Simulation summary

At the PBEsol level, Sr2DyBiO6 (Fm-3m) (at 4 GPa) shows a DOS near EF (about ±0.2 eV) of 0.357 states/eV per atom, a spin polarization around the Fermi energy of -98.39 % and a largest local magnetic moment (spin contribution) of 4.894 Bohr magnetons.

According to LAK, TaGe (F4̄3m, cubic) has a DOS near EF (about ±0.2 eV) of 0.689 states/eV per atom and a ⟨vF⟩ of 4.279 10⁵ m/s.

At the HSE12s level, MoRhNiAg (P4mm) shows a DOS near EF (about ±0.2 eV) of 0.849 states/eV per atom and a ⟨vF⟩ of 4.080 10⁵ m/s.

According to r2SCAN, NiAs-type titanium monotelluride (at 4.5 gigapascals) has a DOS near EF (about ±0.2 eV) of 0.639 states/eV per atom and a ⟨vF⟩ of 2.170 10⁵ m/s.

According to rev-vdW-DF2, Ga₄BN₄As (R3m, rhombohedral) (at 4 gigapascals) has a DOS near EF (about ±0.2 eV) of 0.135 states/eV per atom.

At the HSEsol level, NbCoCu4 (F-43m) (-1.5% biaxial strain in the (001) plane) (remark: doubtful: the average over energy may be far from the value at the Fermi level itself, and can even change the other way) shows a DOS near EF (about ±0.2 eV) of 0.170 states/eV per atom.

According to PBEsol, InAgZr (P6̄2m, hexagonal) has a DOS near EF (about ±0.2 eV) of 0.608 states/eV per atom, a Voigt–Reuss–Hill shear modulus of 47.28 GPa, a Young's modulus (Voigt–Reuss–Hill average) of 124.4 GPa, an elastic stiffness constant C11 of 177.5 GPa, an elastic stiffness constant C12 of 75.32 GPa and an elastic stiffness constant C13 of 94.92 GPa.

At the MS-B86bl level, Al₄Co₅Ge (P4/mmm, tetragonal) shows a DOS near EF (about ±0.2 eV) of 0.342 states/eV per atom, a spin polarization around the Fermi energy of 44.66 % and a largest local magnetic moment (spin contribution) of 0.738 Bohr magnetons.

According to optB88-vdW, PtTa₇ (I4/mmm, tetragonal) has a DOS near EF (about ±0.2 eV) of 0.705 states/eV per atom.

According to HSE06, GaPt₆Ge (I4̄2m, tetragonal) ((001)-plane biaxial strain: +1.6%) has a DOS near EF (about ±0.2 eV) of 0.389 states/eV per atom, a ΔE vs. the undeformed cell of 4.931 meV/atom and a half-trace of the in-plane stress tensor (compression negative) of 3.349 GPa.

At the optB88-vdW level, Ir₃FeHf₄ (I4/mmm, tetragonal) shows a DOS near EF (about ±0.2 eV) of 0.707 states/eV per atom, a spin polarization around the Fermi energy of 7.46 % and a largest local magnetic moment (spin contribution) of 1.389 Bohr magnetons.

At the PBEsol level, Ni₄Pd₃Co (I4/mmm, tetragonal) shows a DOS near EF (about ±0.2 eV) of 1.375 states/eV per atom, a spin polarization around the Fermi energy of -73.86 %, a largest local magnetic moment (spin contribution) of 1.903 Bohr magnetons, a magneto-crystalline anisotropy energy per atom (positive values indicate an easy axis) of 0.013 meV/atom, a uniaxial magnetocrystalline anisotropy constant Ku (positive for easy axis) of 0.174 MJ/m³ and a μ_orb of the most magnetic element of 0.099 Bohr magnetons.

At the r2SCAN level, PtTi₂Zr (Ama2, orthorhombic) shows a DOS near EF (about ±0.2 eV) of 1.199 states/eV per atom.

According to BEEF-vdW, Ta₃W₂Nb₄ (P3̄m1, trigonal) (fixed Nb₄W₂Mo₃ cell) (remark: doubtful) has a DOS near EF (about ±0.2 eV) of 0.999 states/eV per atom.

According to LDA, Cu₃CeB (Pm3̄m, cubic) (fixed CeRh₃B cell) (remark: doubtful) has a DOS near EF (about ±0.2 eV) of 2.735 states/eV per atom and a largest local magnetic moment (spin contribution) of 0.758 Bohr magnetons.

According to LAK, NiZr₂HfSi₄ (Pm, monoclinic) (fixed HfTi₂NiSi₄ cell) has a DOS near EF (about ±0.2 eV) of 0.401 states/eV per atom.

At the HSE06 level, Ga₅Cd₃Mg (Fmm2, orthorhombic) shows a DOS near EF (about ±0.2 eV) of 0.327 states/eV per atom.

At the AM05 level, NiRhRu₄ (P3m1, trigonal) shows a DOS near EF (about ±0.2 eV) of 1.044 states/eV per atom.

According to r2SCAN, Al₂Mo₃ (P4/mbm, tetragonal) (at 10 gigapascals) has a DOS near EF (about ±0.2 eV) of 0.707 states/eV per atom.

At the r2SCAN level, Pt₄MnNb₅ (P4/mmm, tetragonal) (fixed Nb₅MnRh₄ cell) shows a DOS near EF (about ±0.2 eV) of 0.768 states/eV per atom.

At the LDA level, MoCr₄ (R3̄m, rhombohedral) shows a DOS near EF (about ±0.2 eV) of 0.761 states/eV per atom.

According to rev-vdW-DF2, As2Te5 (C2/m) (+2% biaxial strain in the (100) plane, other dimensions held) has a DOS near EF (about ±0.2 eV) of 0.190 states/eV per atom, a ΔE vs. the undeformed cell of 7.300 meV/atom and a half-trace of the in-plane stress tensor (compression negative) of 1.789 GPa.

At the WC level, Ag₂Y₃La (P4/mmm, tetragonal) shows a DOS near EF (about ±0.2 eV) of 1.190 states/eV per atom.

At the LDA level, Mg2Y3Ga (P-3m1) shows a DOS near EF (about ±0.2 eV) of 1.013 states/eV per atom.